Calculated properties

Within r2SCAN, Sc2CuAg (Fm-3m) is found to have a permittivity at 633 nm (ε1) of -2.6 and a permittivity at 633 nm (ε2) of 6.4.

Within r2SCAN+rVV10, La3BiPN (P21/m) is found to have a permittivity at 633 nm (ε1) of 9.9 and a permittivity at 633 nm (ε2) of 8.1.

Within r2SCAN+rVV10, CsKAu2Te2 (P-3m1) is found to have a permittivity at 633 nm (ε1) of 6.3 and a permittivity at 633 nm (ε2) of 3.5.

Within r2SCAN, TiIrPtAl (I-4m2) is found to have a permittivity at 633 nm (ε1) of 16 and a permittivity at 633 nm (ε2) of 22.

Within r2SCAN, LaAuZn2 (Cmcm) is found to have a permittivity at 633 nm (ε1) of -1.5 and a permittivity at 633 nm (ε2) of 22.

YIn (Cmcm) was studied in r2SCAN, where its permittivity at 633 nm (ε1) equals -0.12 and its permittivity at 633 nm (ε2) equals 11.

ScCoGe (P-62m) was studied in r2SCAN, where its permittivity at 633 nm (ε1) equals 8.4 and its permittivity at 633 nm (ε2) equals 19.

Within r2SCAN, Y4Ru2Zn (R-3m) is found to have a permittivity at 633 nm (ε1) of -0.48 and a permittivity at 633 nm (ε2) of 21.

SrMgAu2Si2 (P-3m1) was studied in r2SCAN, where its permittivity at 633 nm (ε1) equals 0.80 and its permittivity at 633 nm (ε2) equals 14.

ScPd2Au2 (C2/m) was studied in r2SCAN, where its permittivity at 633 nm (ε1) equals 6.7 and its permittivity at 633 nm (ε2) equals 18.

La2Au17 (R-3m) was studied in r2SCAN, where its permittivity at 633 nm (ε1) equals -8.5 and its permittivity at 633 nm (ε2) equals 12.

Within r2SCAN, Sr2Au4In2Al (I4/mmm) is found to have a permittivity at 633 nm (ε1) of -12 and a permittivity at 633 nm (ε2) of 11.

Within r2SCAN, BaAg2Al (P63/mmc) is found to have a permittivity at 633 nm (ε1) of -9.6 and a permittivity at 633 nm (ε2) of 10.

Within r2SCAN, BaGa7 (C2/m) is found to have a permittivity at 633 nm (ε1) of -12 and a permittivity at 633 nm (ε2) of 34.

Within r2SCAN, LaCu6Ga6 (Immm) is found to have a permittivity at 633 nm (ε1) of -4.1 and a permittivity at 633 nm (ε2) of 33.

LaAu2Zn4 (Cmmm) was studied in r2SCAN, where its permittivity at 633 nm (ε1) equals -6.7 and its permittivity at 633 nm (ε2) equals 20.

AuSn5As4 (I4/mmm) was studied in r2SCAN, where its permittivity at 633 nm (ε1) equals -18 and its permittivity at 633 nm (ε2) equals 34.

Within r2SCAN+rVV10, Ca6PtP2 (P-62m) is found to have a permittivity at 633 nm (ε1) of 1.4 and a permittivity at 633 nm (ε2) of 10.

Within r2SCAN+rVV10, LaPTe (P21/m) is found to have a permittivity at 633 nm (ε1) of 11 and a permittivity at 633 nm (ε2) of 6.1.

La2YMg3 (P4/mmm) was studied in r2SCAN, where its permittivity at 633 nm (ε1) equals -8.4 and its permittivity at 633 nm (ε2) equals 18.

Sr2AuZn3Ge4 (P-4m2) was studied in r2SCAN, where its permittivity at 633 nm (ε1) equals 4.7 and its permittivity at 633 nm (ε2) equals 14.

Sr2AgZn (Fm-3m) was studied in r2SCAN, where its permittivity at 633 nm (ε1) equals -3.3 and its permittivity at 633 nm (ε2) equals 4.6.

AuInAs2 (P2/m) was studied in r2SCAN, where its permittivity at 633 nm (ε1) equals -7.4 and its permittivity at 633 nm (ε2) equals 25.

Within r2SCAN, Ca2CuIn8 (P4/mmm) is found to have a permittivity at 633 nm (ε1) of -25 and a permittivity at 633 nm (ε2) of 19.